DFT results

crystal	symmetry	functional	remark	formation energy per atom [eV atom⁻¹]	experiment
InBiO4	Cmcm	WC	-	-0.88	-
Zr3BC3	P4/mmm	GGA-PBEsol	-	-0.80	-
Al6 Co1 Pd4 Ru1	I4/mmm	HSE	-	-0.93	-
Cd1 Mg2 Se1 Te3 Zn1	Amm2	LDA	doubtful: it includes the strain energy of another functional's geometry	-0.63	-
Ag1 Ba1 Si1	P6₃/mmc	HSE	-	-0.27	-
Li2 Na1 Nb3 O6	Cm	GAM	-	-1.87	-
Cr1 Ru6 Ti1	P4/mmm	rMS-RPBEl	-	-0.03	-
Ag1 B2 Cu1 Se4	P-1	GGA-PBEsol	-	-0.07	-
Zn4Hg2Se4TeS	Cm	HSE	-	-0.61	-
Al1 Si2 Zr2	C2/c	GGA-PBEsol	-	-0.81	-
Co1 Mn1 Ni10	C2/m	AM05	doubtful: it includes the strain energy of another functional's geometry	-0.02	-
Mg2 Nb1 O3	C2/m	r²SCAN	-	-2.59	-
Bi1 Ca2 O6 Ta1	R-3	r²SCAN+D3(BJ)-ATM	-	-2.78	-
Bi2 Se6 Sr3	R-3m	LDA	doubtful: it includes the strain energy of another functional's geometry	-1.37	-
KLi2Bi	Pmmn	PET-OMAD-S+D3(BJ) (machine-learned potential)	-	-0.53	-
Mo2Si	I4/mcm	GGA-PBEsol	-	-0.36	-
Cd1 S4 Zn3	P-4m2	PET-OMAD-S (machine-learned potential)	-	-0.77	-
Al2 Mg1 Pt2 Y1	P-3m1	r²SCAN+rVV10	-	-1.05	-
K1 S1 Te1 Y1	R3m	r²SCAN	-	-1.86	-
Hg1 I1 O6 Y1	P312	MACE-MPA-0 (machine-learned potential)	-	-1.35	-
Al2 As2 In1 P1	Immm	PET-OMAD-S (machine-learned potential)	-	-0.18	-
Si3 W2 Zn1	P4mm	HSE	doubtful: it includes the strain energy of another functional's geometry	-0.04	-
Co1 Ga1 Os1 Ti1	F-43m	AM05	-	-0.48	-
Ca6HfS8	Fm-3m	optB88-vdW	-	-2.35	-
Au1 Ga1 Sr1 Zn1	R3m	BEEF-vdW	-	-0.43	-
antifluorite potassium sulphide	-	GGA-PBEsol	-	-1.09	formation enthalpy = -380.7 kJ/mol (298 K)
Mg1 Se2 Te3 Zn4	R3m	PBEsol+D3(BJ)	doubtful: it includes the strain energy of another functional's geometry	-0.50	-
Cu2 Mg1 Sc1	Fm-3m	HSE	-	-0.21	-
Ag1 Cs2 Cu3 K2	Pmm2	PET-OMAD-S (machine-learned potential)	-	0.35	-
As1 Ga3 N3 Sb1	P3m1	MACE-MPA-0 (machine-learned potential)	-	-0.23	-
Cu5 S4 Te1	R3m	MACE-MPA-0 (machine-learned potential)	-	-0.16	-
NaIO3	Pmn21	r²SCAN	-	-0.99	NaIO3 (rhombic, Pnma): formation enthalpy = -480 kJ/mol (298 K)